compound & space group & functional & remark & result \\
\hline
ordered Na0.5K0.5H & R3m, #160 & r²SCAN & - & hole mass (harmonic mean over directions) 1.329 m_e \\
Na2ScSbS4 & P2/m, #10 & PBEsol & doubtful & hole mass (harmonic mean over directions) 0.387 m_e \\
CsYCdBr6 & P312 & HSE06 & doubtful & hole mass (harmonic mean over directions) 5.024 m_e \\
Li2ScBiTe4 & P2/m, #10 & optB88-vdW & - & hole mass (harmonic mean over directions) 0.252 m_e \\
Sc5C3N & P63mc, #186 & r²SCAN & doubtful: the gap is so narrow that the bands may be inverted & hole mass (harmonic mean over directions) 1.306 m_e \\
CsAuSe2O8 & P-1, #2 & PBEsol & doubtful & hole mass (harmonic mean over directions) 2.919 m_e \\
ordered Sr0.5Ca0.5SO4 & R-3, #148 & r2SCAN+D4 & - & hole mass (harmonic mean over directions) 2.795 m_e \\
CsCd2GaSe4 & I-42m, #121 & r²SCAN & doubtful & hole mass (harmonic mean over directions) 0.378 m_e \\
BaSr2Pb3S6 & C2/m, #12 & PBEsol & - & hole mass (harmonic mean over directions) 0.357 m_e; shear modulus (Hill average) 29.64 GPa; Young's modulus (Hill average) 75.35 GPa; Poisson's ratio (Hill average) 0.271; longitudinal speed of sound in a polycrystal 4.051 km/s \\
Ga3Al3Sb4As2 & P3m1, #156 & r²SCAN & - & hole mass (harmonic mean over directions) 0.146 m_e \\
NaCaCdBi & F-43m, #216 & HSEsol & doubtful: the gap is so narrow that the bands may be inverted & hole mass (harmonic mean over directions) 0.088 m_e \\
NaGaSiO4 & I-4, #82 & revTPSS & doubtful & hole mass (harmonic mean over directions) 2.980 m_e \\
ScInGaAl3P6 & P3, #143 & HSE06 & - & hole mass (harmonic mean over directions) 0.708 m_e; shear modulus (Hill average) 34.05 GPa; Young's modulus (Hill average) 89.61 GPa; highest zone-centre vibration of the computed cell 413.6 cm⁻¹; energy of mixing from In2GaAl3P6 and Sc2GaAl3P6 in the P31m structure 1.825 meV/atom; Poisson's ratio (Hill average) 0.316 \\
CaSn2Te3 & P-3m1, #164 & rev-vdW-DF2 & - & hole mass (harmonic mean over directions) 0.140 m_e \\
CdGaAlSe3Te & P1, #1 & PBEsol & - & hole mass (harmonic mean over directions) 0.317 m_e \\
Na2Pt2P2S7O & Cm, #8 & r²SCAN & - & hole mass (harmonic mean over directions) 1.739 m_e; highest zone-centre vibration of the computed cell 981.7 cm⁻¹ \\
MgMn3SeTe3 & C2 & r²SCAN & - & hole mass (harmonic mean over directions) 0.983 m_e; shear modulus (Hill average) 13.62 GPa; Young's modulus (Hill average) 36.84 GPa; highest zone-centre vibration of the computed cell 273.1 cm⁻¹; largest spin moment on one atom 4.476 μB; Poisson's ratio (Hill average) 0.352 \\
ordered KRbSe0.5Te0.5 & R3m, #160 & AM05 & doubtful & hole mass (harmonic mean over directions) 2.642 m_e \\
Ga3BP4 & Amm2, #38 & PBEsol & - & hole mass (harmonic mean over directions) 0.228 m_e; shear modulus (Hill average) 63.20 GPa; Young's modulus (Hill average) 155.6 GPa; Poisson's ratio (Hill average) 0.231; Vickers hardness (empirical estimate) 9.543 GPa \\
KSnSe2S & P-1, #2 & r2SCAN+D3(BJ) & - & hole mass (harmonic mean over directions) 1.365 m_e \\
Na2AlI3 & Immm, #71 & LDA & - & hole mass (harmonic mean over directions) 0.382 m_e \\
LuInW2O8 & P-3m1, #164 & r²SCAN & doubtful & hole mass (harmonic mean over directions) 2.015 m_e \\
AuRhS2 & R-3m, #166 & PBEsol & - & hole mass (harmonic mean over directions) 0.835 m_e; shear modulus (Hill average) 34.87 GPa; Young's modulus (Hill average) 95.48 GPa; elastic constant C11 149.7 GPa; elastic constant C12 71.10 GPa \\
Y4In2O9 & Cm, #8 & WC & doubtful & hole mass (harmonic mean over directions) 2.127 m_e \\
Ba2MgCrO6 & Fm-3m & LDA & doubtful & hole mass (harmonic mean over directions) 1.720 m_e \\
ordered Cs0.25Rb0.75Br0.75I0.25 & Amm2, #38 & r2SCAN+D3(BJ)-ATM & doubtful & hole mass (harmonic mean over directions) 1.946 m_e \\
Ga4SiO4 & I-4 & PBEsol & - & hole mass (harmonic mean over directions) 2.230 m_e; shear modulus (Hill average) 34.20 GPa; Young's modulus (Hill average) 89.84 GPa; elastic constant C11 103.2 GPa; elastic constant C12 54.54 GPa \\
LiTiPdGa & F-43m & AM05 & - & hole mass (harmonic mean over directions) 1.028 m_e \\
Na2SrSiO4 & I-42m & r²SCAN & - & hole mass (harmonic mean over directions) 3.860 m_e \\
CaCu2SiS4 & I-42m, #121 & WC & - & hole mass (harmonic mean over directions) 0.805 m_e \\
ordered GeS0.2Se0.4Te0.4 & Cm, #8 & PBEsol & doubtful: the gap is so narrow that the bands may be inverted & hole mass (harmonic mean over directions) 0.094 m_e \\
B5N4As & I-4, #82 & GLLB-SC & - & hole mass (harmonic mean over directions) 0.626 m_e \\